Simulation summary

crystal & functional & remark & effective work function [eV] \\
\hline
a-Al2O3–AlSi3 interface & r2SCAN & a learned potential made the glass; this method failed a lab check: effective work function on HfO₂ & 3.81 \\